DFT results

When In2PAs (P3m1) ((0001) in-plane biaxial strain of -1.2%) is calculated with DFT-r2SCAN, the softest optical mode frequency at q = 0 (negative if unstable) is 37.75 cm-1.